First-principles data

Crystal; Symmetry; Method; Theoretical band gap [eV]
K4MgZnO4; Pban; GW (G₀W₀@r2SCAN); 5.00
RbAgO; I4/mmm; DD-r2SCANH with spin-orbit coupling; 3.97
PbHgF4; R-3m; HSE06; 3.35
InSn2Cl5; I4/mcm; r2SCAN+rVV10; 2.94